DFT results

DFT-PBE run on orthorhombic Ag1 F7 Hg1 (Imma) finished: magnetization M = 0.00 μB per atom
DFT (r2SCAN) run on MgIrIn2 (Cmcm) finished: magnetization M = 0.00 μB per atom
DFT (r2SCAN) run on rhombohedral C2 N1 Ta4 (R-3m) finished: magnetization M = 0.00 μB per atom
DFT-PBE run on PrIr2B2 (Fddd) (remark: 4f moments left out) finished: magnetization M = 0.00 μB per atom
DFT (r2SCAN) run on trigonal Cu1 Se2 Y1 (P3m1) finished: magnetization M = 0.00 μB per atom
DFT (r2SCAN) run on tetragonal Be2 N2 Sr1 (I4/mcm) finished: magnetization M = 0.00 μB per atom
r2SCAN+D4 run on monoclinic C4 Cl8 N2 (C2/m) finished: magnetization M = 0.00 μB per atom
r2SCAN+rVV10 run on Eu3Bi2S6 (C2/m) (remark: the magnetic order is undecided) finished: magnetization M = 0.00 μB per atom